Computed values

Gd2AsO5 [P4/n] | r²SCAN | ρ: 7.60 g/cm3 | decomposition energy ΔE_d (compound minus competing phases): 41 meV atom⁻¹ | cohesive energy E_c: 6.04 eV/atom
Ag2CdSnTe4 [I-42m] | QSGW | minimum vertical gap E_g,dir in qsGW: 0.89 eV
LaAgSi2 [Cmcm] | r²SCAN | magnetic moment per atom: 0.00 μ_B/atom
AgMg2InS4 [Cm] | r²SCAN+rVV10 | energy cost of the most favourable interchange of two atoms of different species: 0.09 eV
Pd3Ga7 [Im-3m] | r²SCAN | ΔH_f: -0.42 eV/atom
La2ZnGe3 [Imm2] | r²SCAN | ΔH_f: -0.80 eV/atom
Zr2AuZn16 [R3m] | r²SCAN | ρ: 8.39 g/cm3 | decomposition energy ΔE_d (compound minus competing phases): -2 meV atom⁻¹ | cohesive energy E_c: 2.23 eV/atom | density of states at the Fermi level: 0.22 per eV per atom
Pb2IrO6 [Pbcn] | r²SCAN | magnetic moment per atom: 0.00 μ_B/atom
Ni5Pd2 [Ibam], (101) surface plane | r²SCAN | E_surf: 1.79 J/m2
Al2SeO6 [Pnnm], start: r²SCAN | G₀W₀@r²SCAN | minimum direct band gap E_g (G0W0 on r2SCAN): 5.95 eV | energy difference between the lowest direct and fundamental quasiparticle gaps (G₀W₀, r²SCAN starting point): 0.00 eV
PbZn31O16Se16 [C2], (110) surface plane | r²SCAN | E_surf: 0.60 J/m2
PdZr7Ge8O32 [C2] | r²SCAN | magnetic moment per atom: 0.00 μ_B/atom
Lu2Be2SiO7 [P-421m] | r²SCAN+rVV10 | magnetic moment per atom: 0.00 μ_B/atom
Ba4Ag4Ge2Te9 [Pbam] | r²SCAN | ΔH_f: -0.99 eV/atom
Ca2DyPd3 [Cmmm] | r²SCAN | ρ: 7.23 g/cm3 | decomposition energy ΔE_d (compound minus competing phases): 0 meV atom⁻¹ | density of states at the Fermi level: 0.43 per eV per atom
tetraphosphorus tetrasulfide [P21/c], start: r²SCAN | G₀W₀@r²SCAN | minimum direct band gap E_g (G0W0 on r2SCAN): 3.36 eV | energy difference between the lowest direct and fundamental quasiparticle gaps (G₀W₀, r²SCAN starting point): 0.16 eV
Al16BAs15S48 [Cm] | optB86b-vdW | ΔH_f: -0.63 eV/atom
CaPd6Bi [P4/mmm], (110) surface | r²SCAN | E_surf: 1.24 J/m2
HfNbO4 [I41md] | HSE06 | calculated E_g^dir: 1.51 eV
CoWTeO6 [P21212] | r²SCAN+U+rVV10 | shear modulus G: 35 GPa | Young's modulus E: 91 GPa
ZrAsS [P4/nmm] | r²SCAN+rVV10 | ΔH_f: -1.32 eV/atom
MnMoN2 [Pbcm] | r²SCAN | maximum on-site magnetic moment: 3.81 Bohr magnetons | J_s: 0.00 T | E(lowest non-FM order) − E(FM): -307 meV per magnetic atom
Ca2AuGa7 [P4mm] | r²SCAN | magnetic moment per atom: 0.00 μ_B/atom
Sb2Te2S [Pnma] | r²SCAN+rVV10 | shear modulus G: 15 GPa | Young's modulus E: 39 GPa